Calculated properties

When the reaction Ti(NH)F* → TiF* + NH* on N/Ti-terminated TiN(100) is calculated with rev-vdW-DF2, the titanium-nitrogen distance in the activated complex (bond being broken) is 3.93 Å, the magnitude of the imaginary vibrational wavenumber at the saddle point, slab kept rigid is 49 cm-1, the net adsorbate charge at the transition state from Bader analysis is -0.51 e and the ΔZPE‡ (forward) is -0.03 eV.

When the reaction Ti(N(CH3)2)2Cl* → Ti(N(CH3)2)Cl* + N(CH3)2* on Si-terminated C54-TiSi2(111) is calculated with rev-vdW-DF2, the titanium-nitrogen distance in the activated complex (bond being broken) is 2.91 Å, the magnitude of the imaginary vibrational wavenumber at the saddle point, slab kept rigid is 42 cm-1, the net adsorbate charge at the transition state from Bader analysis is -0.62 e and the ΔZPE‡ (forward) is -0.02 eV.